Calculated properties

Compound & Space group & System & expt. & Functional & Remark & Result \\
\hline
V$_{2}$H (divanadium hydride) & I4$_{1}$/amd, No. 141 & - & - & LAK & - & electronic DOS in a window of about ±0.4 eV centered on the Fermi energy 0.643 states/eV per atom \\
AuBe & P2$_{1}$3, No. 198 & In-for-Au substitution, dopant: In, 25% & - & PBEsol & - & electronic DOS in a window of about ±0.4 eV centered on the Fermi energy 0.223 states/eV per atom \\
TaSnSe4 & P-3m1 & neutral Sn interstitial, 24-atom cell, from the pure elements & - & SevenNet-0 (machine-learned potential) & doubtful: it includes the strain energy of another functional's geometry & defect formation enthalpy ΔH$_{f}$ 0.62 eV \\
CoFe & P2/c, No. 13 & - & CoFe (Pm-3m): saturation moment per atom 2.4 μB (nearly complete atomic order) & PBEsol & - & magnetic moment 2.13 Bohr magnetons per atom \\
ordered In$_{0.5}$Ga$_{0.5}$P(11-20) & P3m1, No. 156 & thickness t = 6.1 Å & - & PBE & - & specific surface energy 0.57 J/m2 \\
ordered Hg$_{0.5}$Zn$_{0.5}$S & P3m1, No. 156 & - & - & RPBE & - & calculated minimum vertical band gap 0.693 eV \\
ordered Sn$_{0.5}$Ge$_{0.5}$O$_{2}$(0 1 0) & Cmmm, No. 65 & thickness t = 13.1 Å & - & r2SCAN & - & calculated minimum vertical band gap 1.493 eV \\
SiO2 & Cm & neutral O vacancy (site 13 of 14), 36-atom cell & undoped SiO2 (phase not stated): band gap 9.0 eV (indirect) & HSE06@PBE & - & calculated largest energy gap near the Fermi level 6.618 eV; calculated energy separation between the highest filled and lowest empty states 6.618 eV \\
InLu$_{3}$Pt$_{3}$Sn$_{2}$ & Amm2, No. 38 & - & - & PET-OMAD-S (machine-learned potential) & - & isotropic shear modulus μ (Hill approximation) 43.99 GPa; Young's modulus E in the Hill approximation 116.9 GPa; ω$_{max}$(Γ) of the simulation cell 171.7 cm-1; enthalpy of mixing ΔH$_{mix}$ from the P-62m end members LuPtSn and LuPtIn -5.577 meV atom⁻¹; polycrystalline Poisson's ratio ν (Hill average) 0.329; longitudinal sound velocity v$_{l}$ (polycrystalline) 3.607 km s⁻¹ \\
CoPd(1 0 0) & Pmmn, No. 59 & thickness t = 7.9 Å & - & optB88-vdW & doubtful: it includes the strain energy of another functional's geometry & specific surface energy 2.09 J/m2 \\
CGe$_{2}$Si$_{3}$ & P3m1, No. 156 & neutral antisite C on the Ge sublattice (site 1 of 2), supercell size: 24 atoms & - & PBEsol & - & electronic DOS in a window of about ±0.4 eV centered on the Fermi energy 0.136 states/eV per atom \\
Be$_{3}$O$_{4}$Sr & P-62c, No. 190 & neutral O vacancy (5-fold site), supercell size: 48 atoms & - & HSE06@PBE & - & calculated largest energy gap near the Fermi level 3.479 eV; calculated energy separation between the highest filled and lowest empty states 2.363 eV \\
ScCu2InO4 & P-3m1 & Cd substituting for In, under -1% of biaxial strain in the (0001) plane, 1 in 4 & - & r2SCAN & - & calculated largest energy gap near the Fermi level 1.621 eV; calculated energy separation between the highest filled and lowest empty states 0.000 eV \\
Ge$_{2}$Si$_{2}$TaTi(1 1 0) & F222, No. 22 & thickness t = 8.5 Å & - & r2SCAN & - & WF 4.17 eV \\
O$_{4}$Pt$_{4}$S$_{3}$Se & P3m1, No. 156 & - & - & vdW-DF-cx & doubtful: the gap is so narrow that the bands may be inverted & orientationally averaged effective hole mass (harmonic average) 0.446 mₑ \\
Fe2Ni3Al5 & C2/m & - & - & PBEsol & - & volume per atom 11.6 Å^3/atom \\
BiBrCdO$_{2}$ & P2$_{1}$/m, No. 11 & - & - & PBE+D3 & - & E$_{f}$ -1.20 eV atom⁻¹ \\
Ga5AlAs6 & Cm & Sn substituting for Ga (site 3 of 3), 6.67% Sn & - & PBE & - & a-axis lattice constant 7.100 angstrom; b lattice parameter 12.30 angstrom; unit-cell edge length c 7.126 angstrom; mean dopant–neighbour distance over the 4 closest atoms 2.656 angstrom; change in average atomic volume 2.325 % \\
ordered Ta$_{0.5}$Nb$_{1.5}$VN$_{3}$ & P3m1, No. 156 & W-for-Nb substitution (site 2 of 3), dopant: W, 11.1% & - & WC & - & electronic DOS in a window of about ±0.4 eV centered on the Fermi energy 0.145 states/eV per atom \\
ordered In$_{0.5}$Sc$_{0.25}$Al$_{0.25}$N & Cm, No. 8 & - & - & PBEsol & - & calculated band gap 1.19 eV \\
PbSnTe$_{2}$ & R-3m, No. 166 & - & - & PBE & - & E$_{f}$ -0.34 eV atom⁻¹ \\
AgCu3O2 & Cmce & - & - & MACE-MPA-0+D3(BJ) (machine-learned potential) & - & volume per atom 13.9 Å^3/atom \\
cubic aluminum phosphide(1 1 0) & - & thickness t = 9.7 Å & - & PBEsol & - & mean nearest-neighbour (NN) spacing 2.342 angstrom; distance between the top and bottom atomic planes of the slab 8.095 angstrom; minimum nearest-neighbour distance 2.318 angstrom \\
wurtzite SiGe & P63mc & (11-20) surface, 3.9 Å film, hydrogen-capped & Si0.5Ge0.5 (alloy, amorphous): optical gap 1.43 eV (film, hydrogenated a-Si,Ge:H, about 50 at.% Ge, magnetron sputtered, Tauc plot) & HSE06@PBE & - & calculated band gap 3.68 eV \\
wurtzite aluminum arsenide(10-10) & - & thickness t = 10.5 Å & AlAs (F-43m): ionisation energy 6 eV & rSCAN & - & ionization potential 5.65 eV \\
ordered W$_{0.5}$Mo$_{0.5}$(0 1 0) & Cmmm, No. 65 & thickness t = 6.7 Å & - & LDA & doubtful: it includes the strain energy of another functional's geometry & specific surface energy 3.52 J/m2 \\
L12 PbPt$_{3}$ & Pm-3m, No. 221 & - & - & PW91 & - & electronic DOS in a window of about ±0.4 eV centered on the Fermi energy 0.309 states/eV per atom \\
AlBNP & Pmc2$_{1}$, No. 26 & - & - & rSCAN & doubtful: it includes the strain energy of another functional's geometry & E$_{f}$ -0.67 eV atom⁻¹ \\
CdGeN2 & P3m1 & (11-20) surface, 6.6 Å film & - & PBEsol & - & CBM depth below vacuum 4.94 eV \\
CdNiSe$_{2}$(11-20) & R3m, No. 160 & thickness t = 6.1 Å & - & r2SCAN & - & electronic DOS in a window of about ±0.2 eV centered on the Fermi energy 0.519 states/eV per atom; spin polarisation of the electronic states near the Fermi level 38.26 %; highest spin moment of any atom 1.052 Bohr magnetons \\
Al2NP & R3m & - & - & PBE+D3 & doubtful: it includes the strain energy of another functional's geometry & E$_{f}$ -0.73 eV atom⁻¹ \\
ordered In$_{0.375}$Ga$_{0.375}$Al$_{0.25}$N & Cm, No. 8 & Ge-for-Al substitution (site 1 of 2), substitution level 1/4 & - & PBE & - & a-axis lattice constant 22.65 angstrom; b lattice parameter 3.329 angstrom; unit-cell edge length c 5.785 angstrom; mean dopant–neighbour distance over the 4 closest atoms 1.975 angstrom; change in average atomic volume 1.232 % \\